| formula | symmetry | system | theory | remark | result |
|---|---|---|---|---|---|
| MnFe2PtNi2 | P4mm | (110) surface, 3.7 Å film | PBEsol | not the ground state | density of electronic states g(E) within roughly 0.2 eV on either side of the Fermi level 0.954 states/eV per atom; maximum spin magnetic moment on a single atom 3.827 Bohr magnetons |
| Ba2N2F | C2/c | (010) surface, 6.2 Å film | PET-MAD-S 1.6 (machine-learned potential) | - | E_surf 0.61 J m-2 |